Calculated properties

r2SCAN meta-GGA run on tetragonal Sc2Ir [I4/mcm, No. 140] finished: net spin moment = 0.00 μ_B/atom
r2SCAN+rVV10 run on trigonal GeSe3S [P31, No. 144] finished: net spin moment = 0.00 μ_B/atom
r2SCAN meta-GGA run on Ta7Si [Pmmm] finished: net spin moment = 0.00 μ_B/atom
HSE06 hybrid DFT run on MgNi4MnO7 [C2/m] (remark: the magnetic order is undecided) finished: net spin moment = 0.23 μ_B/atom
r2SCAN+rVV10 run on monoclinic GeIrF8 [C2, No. 5] (remark: the magnetic order is undecided) finished: net spin moment = 0.00 μ_B/atom
r2SCAN meta-GGA run on NiTa4N3 [P63/mmc] finished: net spin moment = 0.00 μ_B/atom
r2SCAN meta-GGA run on InOsO4 [P21212] finished: net spin moment = 0.00 μ_B/atom
r2SCAN meta-GGA run on Al2TaO5 [P-1] finished: net spin moment = 0.00 μ_B/atom